Within r²SCAN+rVV10, InFr$_{3}$Sb$_{2}$ (space group #72) is found to have a number of electrons in occupied 5s states per In atom of 1.2, an indium 5s band centre (filled states only, valence band top at zero) of -5.19 eV, a number of electrons in occupied 5p states per In atom of 1.9, a number of electrons in occupied 5s states per Sb atom of 1.7, an antimony 5s band centre (filled states only, valence band top at zero) of -8.10 eV and a number of electrons in occupied 5p states per Sb atom of 4.2.
NbSr$_{3}$As$_{3}$O (space group #62) was studied in r²SCAN+rVV10, where its number of electrons in occupied 2p states per O atom equals 5.0 and its oxygen 2p band centre (filled states only, valence band top at zero) equals -4.65 eV.
Within r²SCAN+rVV10, C$_{26}$H$_{20}$B$_{2}$F$_{8}$N$_{8}$Pd (space group #2) is found to have a number of electrons in occupied 4d states per Pd atom of 8.6, a palladium 4d band centre (filled states only, valence band top at zero) of -1.93 eV, a number of electrons in occupied 2p states per B atom of 0.8, a boron 2p band centre (filled states only, valence band top at zero) of -6.19 eV, a number of electrons in occupied 2p states per C atom of 2.8 and a carbon 2p band centre (filled states only, valence band top at zero) of -4.75 eV.
Within r2SCAN, Zr12AlSn3 (space group P4/mmm) is found to have a number of electrons in occupied 4d states per Zr atom of 3.1, a normalized first moment of the occupied Zr 4d projected density of states about E$_{F}$ of -1.61 eV, a number of electrons in occupied 3p states per Al atom of 2.4, a normalized first moment of the occupied Al 3p projected density of states about E$_{F}$ of -2.32 eV, a number of electrons in occupied 5s states per Sn atom of 1.3 and a normalized first moment of the occupied Sn 5s projected density of states about E$_{F}$ of -8.25 eV.